When InCrO2 (space group #166) (+1% biaxial strain in the (11-20) plane) is calculated with r2SCAN meta-GGA, the volume is 12.8 Å³/atom.

We ran r2SCAN meta-GGA on RbO2Cl (space group #63) (-1% biaxial strain in the (001) plane) (remark: without LO-TO splitting) and found that its highest zone-center phonon is 829 cm-1.

When MgCd2Zn2Se5 (space group #44) is calculated with DFT (PBEsol), the transverse speed of sound in a polycrystal is 1.943 km/s and the elastic Debye temperature is 221.3 K.

When Cu2VS4 (space group #111) is calculated with optB88-vdW, the density of states within about 0.4 eV of the Fermi level is 0.630 states/eV per atom.